Calculated properties

[r²SCAN molecular dynamics] chlorinated monoclinic HfO2(-111), with 2.3 terminal Cl and 6.9 bridging Cl per nm², recoil ejection of HfCl3 from the surface, kick along the outward normal to the group HfCl3 as a whole with ligands that it shared with its neighbours, which has 4 Hf-O and 5 Cl-Hf bonds to the surface and whose Hf lies 2.16 Å below the highest atom, 1.31 nm² cell at 0 K, one trajectory after a recoil of 17.21 eV (remark: may be off, as the trajectory didn't conserve energy well): greatest force pulling the HfCl3 back = 6.86 eV/Å, rise of the HfCl3 at the greatest force = 0.61 Å, angle of its flight from the normal (as the HfCl3 comes clear) = 21 degrees, kinetic energy of its lateral motion (as the HfCl3 comes clear) = 0.28 eV, kinetic energy of its rotation and vibration (as the HfCl3 comes clear) = 0.19 eV, kinetic energy of the slab (as the HfCl3 comes clear) = 3.66 eV